Computed values

Calculations on a (110) film of AuAg8 (about 12 Å thick ({100} on the underlying cubic axes), with In for the outermost Ag) with HSE06 yield a work function of 3.92 eV.
Calculations on the (001) facet of Hf5Bi4 in I4/m, tetragonal (5.7 Å film) with HSE06 yield a work function of 4.33 eV.
Calculations on the (101) facet of NiAuIn4 in P4/mmm, tetragonal (14.6 Å film) with r²SCAN yield a work function of 4.14 eV.
With HSE06, we obtain for the (11-20) surface of CaPdZnGa in R3m (6.5 Å film) a work function of 3.21 eV.
With r²SCAN, we obtain for the (110) facet of Mo8Ru in I4/mmm, tetragonal (6.6 Å film) a work function of 4.78 eV.
Calculations on the (10-10) surface of FeCo5 in P-62m (11.1 Å film) with HSE06 (remark: doubtful: the cells may be in different spin or electronic states, so their differences needn't come from the stated change) yield a work function of 4.46 eV.
With r²SCAN, we obtain for the (100) facet of ordered Hf0.5Zr0.5NbSi in I4mm, tetragonal (5.7 Å film) a work function of 3.90 eV.
Calculations on the (001) facet of Y2Zr2N3 in C2/m, monoclinic (16.6 Å film) with PBEsol yield a work function of 3.55 eV.
Calculations on the (110) facet of HfZr2NbN4 in P4/mmm, tetragonal (9.0 Å film) with r²SCAN yield a work function of 2.27 eV.
With PBEsol, we obtain for the (010) facet of Sr3Ir2Ga4 in C2/m, monoclinic (4.5 Å film) a work function of 2.89 eV.
Calculations on a film, in (100) orientation, of MgY4In3 (about 10 Å thick ({110} on the underlying cubic axes)) with HSE06 yield a work function of 3.72 eV.
With vdW-DF2, we obtain for the (110) facet of Pt3Cu in P4/mmm, tetragonal (5.8 Å film) a work function of 5.77 eV.
Calculations on the (110) facet of Mg3ZnAl in C2/m, monoclinic (4.2 Å film) with HISS yield a work function of 3.38 eV.
With HISS, we obtain for the (100) facet of LaPdCuSn2 in P4/nmm, tetragonal (4.5 Å film) a work function of 4.30 eV.
Calculations on the (001) facet of CrB-type SrGe (14.5 Å film) with PBEsol (remark: doubtful) yield a work function of 2.94 eV.
Calculations on the (010) facet of NbFeGe in Pnma, orthorhombic (7.6 Å film) with HSE03 yield a work function of 4.44 eV.
Calculations on the (001) surface of Y3Cu2Zn4 in C2/m (15.1 Å film) with r²SCAN yield a work function of 3.12 eV.
With PBEsol, we obtain for the (010) surface of V2IrTe6 in C2/m (4.0 Å film) a work function of 4.92 eV.
Calculations on a (10-10) film of Ti3In (about 10 Å thick) with PBEsol (remark: doubtful: the cells may differ in a second way, such as a distortion that only some of them made, so their differences needn't come from the stated change) yield a work function of 4.21 eV.
Calculations on the (110) facet of AuSnSb2 in I-42d, tetragonal (4.5 Å film) with r²SCAN yield a work function of 4.78 eV.
Calculations on the (010) facet of La6P5S in C2/m, monoclinic (18.9 Å film) with HSE06 yield a work function of 2.85 eV.
With HSE12s, we obtain for the (110) surface of TaAu4 in I4/mmm (8.2 Å film) a work function of 4.62 eV.
Calculations on a film, in (10-10) orientation, of Mo2GaC (about 8 Å thick, with Al for the outermost Ga) with PBEsol yield a work function of 4.32 eV.
Calculations on the (001) surface of WPd4 in I4/m (3.8 Å film) with PBEsol yield a work function of 5.16 eV.
With HSEsol, we obtain for the (110) facet of Fe6PtPdNi2 in P4mm, tetragonal (5.6 Å film) a work function of 4.60 eV.
With r²SCAN+SOC, we obtain for the (100) facet of YCu2Si2 in I4/mmm, tetragonal (3.9 Å film) a work function of 4.02 eV.
With PBEsol, we obtain for the (11-20) facet of RuCu in P-6m2, hexagonal (3.9 Å film) a work function of 4.50 eV.
Calculations on the (11-20) facet of V2CSn MAX phase (7.7 Å film) with PBEsol yield a work function of 4.10 eV.
Calculations on the (110) facet of MoPAs in C2/m, monoclinic (11.8 Å film) with PBEsol yield a work function of 4.77 eV.
Calculations on the (001) facet of CrPd4 in I4/m, tetragonal (3.9 Å film) with MS1 (remark: not the ground state) yield a work function of 4.76 eV.
Calculations on the (100) facet of Ba2LaRh in P4/nmm, tetragonal (8.2 Å film) with PBEsol yield a work function of 2.43 eV.
With r²SCAN+D3(BJ)-ATM, we obtain for the (10-10) facet of Y3CuAl5 in P-62m, hexagonal (12.0 Å film) a work function of 3.37 eV.